Simulation summary

## threefold-coordinated Ga with a dangling bond, bonded to two As and one O, near the interface of Al2O3 on the cation-terminated In0.5Ga0.5As(001) surface, in In0.5Ga0.5As, 0.3 Å from the lower cation-terminated In0.5Ga0.5As(001)/Al2O3 interface (no. 2)
HSE06 results
remark: one site in one model; one charge is only metastable; its depth differs with its charge; this method failed its lab check on Si and SiC
transition level above valence band of In0.5Ga0.5As (+1/-1): 1.04 eV
transition level above valence band of In0.5Ga0.5As (0/-1): 0.91 eV